DFT results

HISS predicts that N on Si's site with added H near the interface of SiO2 on Si(001) (model 2) (0.8 Å into the amorphous SiO2 from interface 1) (remark: one site in one model; one charge is only metastable; includes a wider rearrangement of the stack; the same calculation in HSE06 missed its lab check) has a transition level above valence band of Si (-1/-2) of 1.56 eV.

HISS gives interstitial oxygen near the interfaces of a HfO2/SiO2 bilayer dielectric on Si(110) (0.7 Å into the amorphous SiO2 from interface 1, the upper (110) face of Si against SiO2, bonded to 2 Si at charge 0, bonded to 2 Si at charge -2) (remark: one site in one model; a metastable level in HSE06; its rebonding leaves an atom further out short of a bond; its depth differs with its charge; the same calculation in HSE06 missed its lab check) a transition level above valence band of Si (-1/-2) of 1.38 eV.

TASK predicts that near-interface Fe interstitial in Si4O5N2/Si(001) (0.2 Å into the Si from interface 2, bonded to 1 N + 4 Si at charge +2, bonded to 1 N + 5 Si at charge -1) (remark: one site in one model) has a transition level above valence band of Si (+1/0) of 0.70 eV.

DFT-r2SCAN gives interstitial H near the interface of Hf0.5Zr0.5O2/SiO2 on Si(001) (2.3 Å into the amorphous Hf0.5Zr0.5O2 from interface 2, the first interface of SiO2 with Hf0.5Zr0.5O2, bonded to 1 O at charge +1, bonded to 2 Hf at charge -1) (remark: one site in one model; the glass itself may hold the carrier; includes a wider rearrangement of the stack; not converged with the cell's size; the same calculation in HSE06 missed its lab check) a transition level above valence band of Si (+1/-1) of 0.58 eV.